First-principles data

Cd1 Hg2 Mg1 Se4 (P3m1), neutral interstitial Li, 32-atom simulation cell, with respect to the elemental phases / MS1 (remark: doubtful: it includes the strain energy of another functional's geometry) / energy of formation -0.69 eV
Br2 Ta1 Te2 (C2/m) / r2SCAN+rVV10 / calculated energy separation between the highest filled and lowest empty states 0.000 eV
Al1 Ga3 N3 P1 (Pm), substitutional O impurity at the N site (site 1 of 3), 1-in-12 replacement / PBEsol+D3 (remark: doubtful: it includes the strain energy of another functional's geometry) / substitution energy -1.28 eV
Ba2 Pd1 Pt3 Zn4 (P-4m2), neutral Zn vacancy (site 1 of 3), cell size N_atoms = 30 / rMS-RPBEl / mean density of states in a window of roughly ±0.4 eV centred on E_F 0.297 states/eV per atom
Si1 W2 (Fddd), substitutional Al impurity at the Si site, 1-in-12 replacement / r²SCAN / substitution energy 0.79 eV
Mn1 Pd7 (Fm-3m), substitutional Cu impurity at the Pd site (next to 12 Pd), 1-in-28 replacement / HSE (remark: not the ground state; doubtful) / M_tot per cell 27.36 Bohr magnetons
Mo4 Nb2 W1 (R3m), substitutional Ta impurity at the Nb site (site 1 of 2), 1-in-8 replacement / vdW-DF3-opt2 (remark: doubtful: it includes the strain energy of another functional's geometry) / substitution energy -0.13 eV
N3 Sc2 Y1 (Cmcm) / HSE / calculated largest E_g near the Fermi energy 1.528 eV / calculated energy separation between the highest filled and lowest empty states 1.528 eV
TaNbCN (P3m1), Pb substituting for Ta (next to 6 C), 1 in 12 / GGA-PBEsol / mean density of states in a window of roughly ±0.4 eV centred on E_F 0.371 states/eV per atom
Pd2 Ru1 Sc3 (P4/mmm) / r²SCAN / mean density of states in a window of roughly ±0.4 eV centred on E_F 0.473 states/eV per atom
Au2 Pd1 Sn1 (I-4m2), (100)-oriented surface, d_slab = 8.2 Å / HSE / calculated electronic band gap 0.00 eV
TiNbSi4 (C2/m), (100) surface, 20.4 Å film / mBEEF (remark: doubtful: it includes the strain energy of another functional's geometry) / surface energy per unit area 1.57 J m⁻²
Al1 Ba1 Pd1 Si2 (I-4m2), substitutional La impurity at the Ba site, 1-in-5 replacement / TM (remark: doubtful: it includes the strain energy of another functional's geometry) / substitution energy -1.36 eV
C6 Fe1 Mn2 N6 (P-31m), neutral Mn vacancy, 30-atom simulation cell, with respect to the elemental phases / PET-OMat-S (machine-learned potential) / energy of formation 1.63 eV
ScCo2 (P63/mmc), (10-10) surface, 12.4 Å film / GGA-PBEsol / workfunction 3.42 eV
Ge3 N1 Ti5 (P6_3/mcm), neutral interstitial O, cell size N_atoms = 36 / r²SCAN / maximum host-atom displacement 2.110 angstrom
Ge1 Si5 Sn6 (Pm), substitutional Al impurity at the Si site (site 3 of 5), 1-in-10 replacement / GGA-PBEsol / substitution energy 0.02 eV
Ag2 Al1 (P4/nmm), (100)-oriented surface, d_slab = 8.6 Å / r²SCAN / average distance from each atom to its closest neighbor 2.762 angstrom / slab thickness d between the centres of the outermost atoms 6.947 angstrom / shortest interatomic distance 2.732 angstrom
Ir4 Ni1 Pd4 (Imm2) / HSEsol / mean density of states in a window of roughly ±0.4 eV centred on E_F 0.900 states/eV per atom / energy of mixing ΔE_mix (reference states: Ir4Ni5 and Ir4Pd5, both in space group I4/mmm) 15.88 meV/atom
Hg1 Na1 Se1 (C2/m), (010)-oriented surface, d_slab = 13.4 Å / r²SCAN / surface energy per unit area 0.25 J m⁻²
La2 Pd2 Pt1 (Immm), (001)-oriented surface, d_slab = 8.0 Å / GGA-PBEsol / mean density of states in a window of roughly ±0.2 eV centred on E_F 0.731 states/eV per atom
Rh (Fm-3m) / GGA-PBEsol / mean density of states in a window of roughly ±0.4 eV centred on E_F 1.358 states/eV per atom
Mn1 S4 Y2 (Cmc2_1), substitutional As impurity at the S site (site 4 of 4), 1-in-16 replacement / HISS (remark: not the ground state) / calculated largest E_g near the Fermi energy 1.067 eV / calculated energy separation between the highest filled and lowest empty states 1.067 eV / M_tot per cell 19 Bohr magnetons / largest atomic spin magnetic moment 4.593 Bohr magnetons
HfB (Cmcm), (001) surface, 9.6 Å film / r²SCAN / workfunction 3.28 eV